Simulation summary

Crystal  Symmetry  Case  Functional  Result
altaite (PbTe)  -  +1.5% (001) biaxial strain  PBEsol  strain energy 5.722 meV per atom; average in-plane stress (σxx + σyy)/2 (tensile > 0) 1.765 GPa
cubic ScPd3 intermetallic  #221  at the lattice parameters of YPd3  PET-OMAD-S (machine-learned potential)  shear modulus (VRH average) 47.17 GPa; E_VRH 123.3 GPa; C11 150.4 GPa; C12 85.05 GPa; C44 60.32 GPa; Hill-averaged Poisson ratio 0.308